DFT results

With DFT (LDA), we obtain for a neutral vacancy on the selenium sublattice in Cu2ZnSnSe2Te2 (Fmm2, #42) (32 atoms per supercell, pure elements as reference) (remark: doubtful: it includes the strain energy of another functional's geometry) a formation energy of 2.0 eV.